Experimentally, unstrained LaCsS2 (α-NaFeO2 type, R-3m) has a = 4.306, c = 24.08 Å (X-ray diffraction). When LaCsS$_2$ [R$\bar{3}$m] (biaxial ε$_∥$ = +0.8%, (11$\bar{2}$0) plane) is calculated with r2SCAN, the lattice constant c is 24.45 Å, the density is 4.195 g/cm³, the mean distance to the nearest neighbour is 3.088 Å, the shortest distance from La to its first shell of neighbours is 2.926 Å, the longest distance from La to its first shell of neighbours is 2.941 Å and the strain normal to the (11-20) plane is -0.501 %.

We ran PBEsol on Ni$_3$Au$_3$Co [Imm2] and found that its energy of formation is 0.1 eV per atom.

We ran PBEsol on HgCd$_2$S$_3$ [P3m1] and found that its volume is 25 Å³ per atom.

When Ga4B3As7 [R3m] is calculated with PBEsol, the energy of formation is 0.0 eV per atom.